At the DFT-r2SCAN level, Nb substituting for Sn in Ag2CdSnS4 (space group Pmn21) (1 in 4) shows a calculated largest eigenvalue gap in the neighborhood of the Fermi level of 1.118 eV and a calculated highest occupied to lowest unoccupied eigenvalue gap of 0.000 eV.

At the DFT-HSE06 level, the (112̄0) facet of Y₂CuAs₂ (yttrium copper arsenide) (space group P6₃/mmc) (slab thickness = 8.1 Å) shows a workfunction of 3.6 eV.

According to HISS, a vanadium atom occupying a Ti lattice site in HfTiSi (hafnium titanium silicide) (space group P31m) (sublattice concentration 1/9) has a density of electronic states g(E) within roughly 0.4 eV on either side of the Fermi level of 0.341 states/eV per atom.

At the HISS level, Cd₃Zn₂S₅ (cadmium zinc sulfide) (space group C2) shows a calculated smallest direct gap of 2.941 eV.

According to DFT-PBEsol, ScZr2Au6 (space group C2/m) has a Debye temperature derived from elastic moduli of 189.5 K.

According to SCAN+rVV10, a neutral Hf-on-Ga antisite (site 3 of 3) in HfGa2 (space group Cmmm) (36-atom cell) has a density of electronic states g(E) within roughly 0.4 eV on either side of the Fermi level of 0.383 states/eV per atom.

At the GAM level, Be₂SSe (space group P4̄m2) shows a calculated largest eigenvalue gap in the neighborhood of the Fermi level of 2.901 eV and a calculated highest occupied to lowest unoccupied eigenvalue gap of 2.901 eV.

According to DFT-HSE06, the (0001) surface of Ni3Sn-type La3Al (space group P63/mmc) (10.7 Å film) has a calculated band-gap energy of 0.0 eV. As measured, bulk La3Al (P63/mmc) has a band gap of 0 eV (a metal, no gap).

According to DFT-HSE06, the (110) facet of Sc-Zr-In compound Sc₅ZrIn₄ (space group P4/mmm) (slab thickness = 9.3 Å) has a workfunction of 3.7 eV.

According to r2SCAN+SOC, the (11-20) surface of BaCuBi (space group P-6m2) (6.9 Å film) (remark: doubtful: the gap is so narrow that the bands may be crossed or inverted) has a calculated smallest direct gap of 0.086 eV.

At the DFT-r2SCAN level, Ge substituting for Nb in LaNbO4 (space group I41/a) (1 in 8) shows a unit-cell edge length a of 5.389 Å, a length of lattice vector c of 11.65 Å, a mean dopant-site bond length (CN = 4) of 1.778 Å and an atomic volume change ΔΩ/Ω_0 of -0.459 %.

According to DFT (LDA), a neutral Mg-site vacancy in Ag₂MgAsS₄ (space group I4̄) (supercell size: 32 atoms, reference: pure elements) (remark: doubtful: it includes the strain energy of another functional's geometry) has an E_f of 3.4 eV.

At the rev-vdW-DF2 level, a Sn atom occupying an As lattice site in BaCu₄As₂ (barium copper arsenide) (space group R3̄m) (sublattice concentration 1/8) (remark: doubtful: it includes the strain energy of another functional's geometry) shows a substitution energy of 0.9 eV.

According to SevenNet-l3i5 (machine-learned potential), a neutral Li interstitial in B7P4AsSb2 (space group Cm) (42-atom cell, from the pure elements) has an E_f of 0.4 eV.

At the HSE12 level, a neutral Co-on-Au antisite in ZrCo4Au (space group F-43m) (24-atom cell) (remark: doubtful: the run may have ended in a false, metastable or unconverged electronic or spin state) shows a density of electronic states g(E) within roughly 0.4 eV on either side of the Fermi level of 0.362 states/eV per atom, a near-E_F spin polarization of -7.16 %, a total magnetic moment per cell of 27.68 μB and a highest spin magnetic moment among all atomic sites of 2.042 μB.

At the MACE-MPA-0 (machine-learned potential) level, chalcopyrite CuBSe₂ (space group I4̄2d) shows a C44 of 44.82 GPa, a ν_VRH of 0.320, a longitudinal sound velocity v_l (polycrystalline) of 5.010 km/s, a shear sound speed (polycrystalline) of 2.578 km/s and a Debye temperature derived from elastic moduli of 330.3 K.